Calculated properties

## NaMgCuF6 in P312
hybrid DFT (HSE06) results
magnetic moment: 0.2 μB per atom